First-principles data

compound	symmetry	system	functional	remark	result	experiment
KVAl10O17	No. 8	-	PBE+U	-	average volume per atom 11.2 Å³ per atom	-
TaMo4CN4	No. 187	-	GGA-PBE	-	ΔEf -0.47 eV per atom	-
Mn3SnN	R-3m	+2.4% biaxial strain in the (0001) plane	r²SCAN	-	net magnetization 0.00 Bohr magnetons per atom	unstrained Mn3SnN (perovskite, Pm-3m): saturation moment per atom 0.396 μB (ferromagnetic, per Mn atom)
TiSSe	-	sheet	GGA-PBE	doubtful	workfunction 5.40 eV	-